CaTiO3 (perovskite, 8 f.u. cell, 7 Zr in place of Ti) (one quasi-random cell, stress-free) was studied in r²SCAN+rVV10 (remark: not checked against measurements), where its relative energy ΔE referenced to 0.125 perovskite CaTiO3 and 0.875 perovskite CaZrO3 equals 41.0 meV per formula unit.